At the G0W0@ωB97X-D3(BJ)//ωB97X-D3(BJ) level, gaseous AlH2(OSiH3) (name: dihydrido(siloxo)aluminium) (remark: not checked against measurements) shows a binding energy of occupied level 2 (counted from the highest, with levels of like energy grouped) of 11.7 eV, a binding energy of occupied level 3 (counted from the highest, with levels of like energy grouped) of 12.1 eV, a binding energy of occupied level 4 (counted from the highest, with levels of like energy grouped) of 13.5 eV, a binding energy of occupied level 5 (counted from the highest, with levels of like energy grouped) of 13.9 eV, a binding energy of occupied level 6 (counted from the highest, with levels of like energy grouped) of 15.7 eV and a binding energy of occupied level 7 (counted from the highest, with levels of like energy grouped) of 18.8 eV.
According to G0W0@ωB97X-D3(BJ)//ωB97X-D3(BJ), gaseous InCl(OH2) (name: aquachloroindium) (remark: not checked against measurements) has a binding energy of occupied level 2 (counted from the highest, with levels of like energy grouped) of 10.7 eV, a binding energy of occupied level 3 (counted from the highest, with levels of like energy grouped) of 12.3 eV, a binding energy of occupied level 4 (counted from the highest, with levels of like energy grouped) of 13.6 eV, a binding energy of occupied level 5 (counted from the highest, with levels of like energy grouped) of 15.4 eV, a binding energy of occupied level 6 (counted from the highest, with levels of like energy grouped) of 19.4 eV and a binding energy of occupied level 7 (counted from the highest, with levels of like energy grouped) of 23.3 eV.
At the G0W0@ωB97X-D3(BJ)//ωB97X-D3(BJ) level, gaseous AlMe2(dmae) (name: (2-dimethylaminoethoxo)dimethylaluminium) (remark: not checked against measurements) shows a binding energy of occupied level 2 (counted from the highest, with levels of like energy grouped) of 10.1 eV, a binding energy of occupied level 3 (counted from the highest, with levels of like energy grouped) of 10.2 eV, a binding energy of occupied level 4 (counted from the highest, with levels of like energy grouped) of 10.6 eV, a binding energy of occupied level 5 (counted from the highest, with levels of like energy grouped) of 12.0 eV, a binding energy of occupied level 6 (counted from the highest, with levels of like energy grouped) of 12.9 eV and a binding energy of occupied level 7 (counted from the highest, with levels of like energy grouped) of 13.2 eV.
At the G0W0@ωB97X-D3(BJ)//ωB97X-D3(BJ) level, gaseous Mg(OH)(acac) (name: (acetylacetonato)(hydroxo)magnesium) (remark: not checked against measurements) shows a binding energy of occupied level 2 (counted from the highest, with levels of like energy grouped) of 10.2 eV, a binding energy of occupied level 3 (counted from the highest, with levels of like energy grouped) of 10.3 eV, a binding energy of occupied level 4 (counted from the highest, with levels of like energy grouped) of 11.6 eV, a binding energy of occupied level 5 (counted from the highest, with levels of like energy grouped) of 12.8 eV, a binding energy of occupied level 6 (counted from the highest, with levels of like energy grouped) of 13.4 eV and a binding energy of occupied level 7 (counted from the highest, with levels of like energy grouped) of 14.0 eV.
At the G0W0@ωB97X-D3(BJ)//ωB97X-D3(BJ) level, gaseous Zn(SH)2 (name: bis(sulfanyl)zinc) (remark: not checked against measurements) shows a binding energy of occupied level 2 (counted from the highest, with levels of like energy grouped) of 10.8 eV, a binding energy of occupied level 3 (counted from the highest, with levels of like energy grouped) of 12.1 eV, a binding energy of occupied level 4 (counted from the highest, with levels of like energy grouped) of 14.0 eV, a binding energy of occupied level 5 (counted from the highest, with levels of like energy grouped) of 14.1 eV, a binding energy of occupied level 6 (counted from the highest, with levels of like energy grouped) of 18.0 eV and a binding energy of occupied level 7 (counted from the highest, with levels of like energy grouped) of 22.2 eV.
According to G0W0@ωB97X-D3(BJ)//ωB97X-D3(BJ), gaseous In(OEt) (name: ethoxoindium) (remark: not checked against measurements) has a binding energy of occupied level 2 (counted from the highest, with levels of like energy grouped) of 9.3 eV, a binding energy of occupied level 3 (counted from the highest, with levels of like energy grouped) of 10.5 eV, a binding energy of occupied level 4 (counted from the highest, with levels of like energy grouped) of 13.1 eV, a binding energy of occupied level 5 (counted from the highest, with levels of like energy grouped) of 14.2 eV, a binding energy of occupied level 6 (counted from the highest, with levels of like energy grouped) of 15.0 eV and a binding energy of occupied level 7 (counted from the highest, with levels of like energy grouped) of 15.7 eV.
According to G0W0@ωB97X-D3(BJ)//ωB97X-D3(BJ), gaseous Ga(iPr) (name: isopropylgallium) (remark: not checked against measurements) has a binding energy of occupied level 2 (counted from the highest, with levels of like energy grouped) of 11.9 eV, a binding energy of occupied level 3 (counted from the highest, with levels of like energy grouped) of 12.0 eV, a binding energy of occupied level 4 (counted from the highest, with levels of like energy grouped) of 13.6 eV, a binding energy of occupied level 5 (counted from the highest, with levels of like energy grouped) of 14.0 eV, a binding energy of occupied level 6 (counted from the highest, with levels of like energy grouped) of 15.1 eV and a binding energy of occupied level 7 (counted from the highest, with levels of like energy grouped) of 15.4 eV.
At the G0W0@ωB97X-D3(BJ)//ωB97X-D3(BJ) level, gaseous Sb4 (name: tetraantimony) (remark: not checked against measurements) shows a binding energy of occupied level 2 (counted from the highest, with levels of like energy grouped) of 8.9 eV, a binding energy of occupied level 3 (counted from the highest, with levels of like energy grouped) of 9.9 eV, a binding energy of occupied level 4 (counted from the highest, with levels of like energy grouped) of 15.0 eV and a binding energy of occupied level 5 (counted from the highest, with levels of like energy grouped) of 20.4 eV.
At the G0W0@ωB97X-D3(BJ)//ωB97X-D3(BJ) level, gaseous AlCl3(CO) (name: carbonyltrichloroaluminium) (remark: not checked against measurements) shows a binding energy of occupied level 2 (counted from the highest, with levels of like energy grouped) of 12.3 eV, a binding energy of occupied level 3 (counted from the highest, with levels of like energy grouped) of 13.7 eV, a binding energy of occupied level 4 (counted from the highest, with levels of like energy grouped) of 14.9 eV, a binding energy of occupied level 5 (counted from the highest, with levels of like energy grouped) of 18.0 eV, a binding energy of occupied level 6 (counted from the highest, with levels of like energy grouped) of 18.8 eV and a binding energy of occupied level 7 (counted from the highest, with levels of like energy grouped) of 21.6 eV.
According to G0W0@ωB97X-D3(BJ)//ωB97X-D3(BJ), gaseous SbH2(SH) (name: dihydrido(sulfanyl)antimony) (remark: not checked against measurements) has a binding energy of occupied level 2 (counted from the highest, with levels of like energy grouped) of 9.7 eV, a binding energy of occupied level 3 (counted from the highest, with levels of like energy grouped) of 11.9 eV, a binding energy of occupied level 4 (counted from the highest, with levels of like energy grouped) of 12.6 eV, a binding energy of occupied level 5 (counted from the highest, with levels of like energy grouped) of 13.9 eV, a binding energy of occupied level 6 (counted from the highest, with levels of like energy grouped) of 18.3 eV and a binding energy of occupied level 7 (counted from the highest, with levels of like energy grouped) of 22.6 eV.
At the G0W0@ωB97X-D3(BJ)//ωB97X-D3(BJ) level, gaseous AlMe2(NH2) (name: amidodimethylaluminium) (remark: not checked against measurements) shows a binding energy of occupied level 2 (counted from the highest, with levels of like energy grouped) of 10.1 eV, a binding energy of occupied level 3 (counted from the highest, with levels of like energy grouped) of 11.5 eV, a binding energy of occupied level 4 (counted from the highest, with levels of like energy grouped) of 13.7 eV, a binding energy of occupied level 5 (counted from the highest, with levels of like energy grouped) of 13.9 eV, a binding energy of occupied level 6 (counted from the highest, with levels of like energy grouped) of 14.7 eV and a binding energy of occupied level 7 (counted from the highest, with levels of like energy grouped) of 16.2 eV.